{"compound": "YbZrSi2", "space_group": "Amm2, No. 38", "system": "(010) facet, thickness t = 8.2 Å", "method": "DFT-PBE", "density of states within about 0.2 eV of the Fermi level [states/eV per atom]": 0.784}